{"compound": "α-quartz SiO2(0001) with 9.7 geminal silanols per nm²", "system": "etch step (*O)SiF3 + H(g) → *O• + SiHF3(g) (H• breaking the last Si-O back bond, from the Si side; once the site has reacted with 1 HF), 1.44 nm² cell", "method": "RPBE//r²SCAN+rVV10", "remark": "not checked against measurements", "adsorption energy of the pre-reaction complex (negative if exothermic) [eV]": 0.08, "ΔE_rxn with reactants and products at infinite separation [eV]": 0.72, "ΔE_rxn from isolated reactants to adsorbed products (before desorption) [eV]": 0.95, "energy required to desorb the volatile reaction product [eV]": -0.23}
{"compound": "MoBr₂* dissociation to MoBr* and Br* on Mo/Si-terminated t-MoSi₂(110)", "method": "RPBE//rev-vdW-DF2", "remark": "this method puts whole depositions too far uphill", "surface reaction energy ΔE, each adsorbate in its own cell [eV]": 0.33}
{"compound": "initially bare Au(111), after adsorbing 27.5 F per nm²", "system": "0.87 nm² cell", "method": "rev-vdW-DF2//r²SCAN+rVV10", "remark": "a rebuilt layer, which a real surface needn't reach; r2SCAN+rVV10 missed its lab check on level shifts", "Φ [eV]": 7.64, "ΔWF vs. unmodified surface [eV]": 2.20}
{"compound": "gas-phase oxidative addition Pt(acac)2 + N2H4 → Pt(acac)2(NH2)2", "system": "acac: acetylacetonate", "method": "r²SCAN-D4//ωB97X-D3(BJ)", "remark": "the same calculation in ωB97M-V missed its lab check on transition metals' reaction enthalpies", "H(products) − H(reactants) at 298 K [kJ/mol]": -51.2}